{"formula": "orthorhombic YNi4Ge", "sg": "Cmmm, orthorhombic", "xc": "r2SCAN meta-GGA", "mean atomic volume [Å³ per atom]": 14}
{"formula": "rhombohedral CdHg2S2Se", "sg": "R3m, rhombohedral", "xc": "BEEF-vdW", "remark": "without LO-TO splitting", "top zone-centre optical mode [cm-1]": 257}